Simulation summary

Calculations on chalcopyrite CuAlS₂ with DFT-HSE06 yield a computed E_g of 3.17 eV. As measured, it has a band gap of 3.5 eV (chalcopyrite, 298 K).
Calculations on a neutral O monovacancy in ilmenite CoTiO₃ (O-rich) with DFT-r2SCAN yield a defect formation enthalpy ΔH_f of 5.34 eV.
With r2SCAN, against HSE06's band edges, we obtain for Cl incorporated on the S sublattice in Zn₃TeS₂ [Cc, monoclinic] a defect donor level below the conduction band edge of 0.33 eV, an acceptor CTL w.r.t. VBM of 2.25 eV and an ionization energy of the deepest defect level, measured from the nearer band edge of 0.33 eV.
With r2SCAN+rVV10, we obtain for the (110) surface of Sr2ThO4 [Pbam] a valence band maximum below the vacuum level of 3.62 eV.
Calculations on SrLaPt [Pmmn] with r2SCAN+rVV10 yield an enthalpy of formation of -0.80 eV per atom.
Calculations on the (310) surface of spinel CoCr2O4 [Fd-3m] with r2SCAN+U (remark: may be polar) yield an E_surf of 2.04 J/m².
Calculations on a neutral Mo monovacancy in GdMoO₅ [P2₁/c, monoclinic] with DFT-r2SCAN yield a vacancy-induced change in total magnetic moment of 2 Bohr magnetons.
With DFT-r2SCAN, we obtain for Dy₅Hg₂Bi [I4/mcm, tetragonal] a D_calc of 10.62 g cm⁻³, a formation energy ΔE_cp relative to the most competing phases of 13 meV atom⁻¹ and a total DOS at the Fermi energy of 0.54 per eV per atom.
Calculations on In₂GeSe₄ [C2/m, monoclinic] with DFT-HSE06 yield a computed lowest direct bandgap of 0.93 eV and a computed band gap in the presence of spin-orbit coupling of 0.55 eV.
Calculations on Ca₁₂Fe₄Al₄Zr₇TiSi₄O₄₈ [P1, triclinic] with r2SCAN+U yield a modulus of rigidity of 71 GPa and a Young's modulus of elasticity of 182 GPa.
With the study of adsorption in HSE06+D4 (starting from r2SCAN's structures), we obtain for the (10-10) surface of AlTi4N3 [P63/mmc] a ΔE_H* (HSE06+D4) of -0.92 eV, a HSE06-D4 adsorption energy of OH of -1.95 eV and a HSE06+D4 adsorption energy difference ΔE_H* − ΔE_OH* of 1.03 eV.
Calculations on a neutral C monovacancy in Hf₂TaC₃ [C2/m, monoclinic] with r2SCAN with the RPA's correction yield a formation energy of a neutral C vacancy including the random phase approximation correction of 1.43 eV.
Calculations on NaRhBi [P4/nmm, tetragonal] with DFT-r2SCAN yield a volume of 23.1 Å3/atom.
Calculations on a neutral Se monovacancy in BaHf₄Se₈ [R3̄m, rhombohedral] (Se-rich) with r2SCAN+rVV10 yield a defect formation enthalpy ΔH_f of 4.14 eV.
Calculations on GdFeO3-type YVO₃ (100) with r2SCAN+U+rVV10 yield an E_surf of 1.76 J/m².
With DFT-r2SCAN, we obtain for Sc₃Ir₅Si₂ (111) [P4/mbm, tetragonal] a WF of 4.22 eV.